Simulation summary

Within DFT-HSE06, interstitial hydrogen near the Si(001)/SiO2 interface (model 2) (1.4 Å into Si, measured from interface 1, 2 Si bonds (q = +1), 1 Si bonds (q = -1)) (remark: one site in one model; includes a wider rearrangement of the stack; this method missed its lab check; includes rebonding) is found to have a vertical transition level relative to the Si valence band maximum, q = 0 → +1 of -0.13 eV, an E_relax after vertical transition (0 → +1) of 0.69 eV and a mass-weighted distortion ΔQ (+1/0) of 10.6 amu^½ Å.
a Si vacancy near the Si2N2O/Si(001) interface (2.3 Å into the Si from interface 1, Si coordination 4) was studied in DFT-HSE06 (remark: one site in one model; one charge is only metastable; a nearby site is lower; a lower state of another sort isn't counted; not converged with the cell's size; this method missed its lab check; includes rebonding), where its vertical transition level relative to the Si valence band maximum, q = -2 → -1 equals 0.84 eV, its E_relax after vertical transition (-2 → -1) equals 0.34 eV and its mass-weighted distortion ΔQ (-1/-2) equals 5.2 amu^½ Å.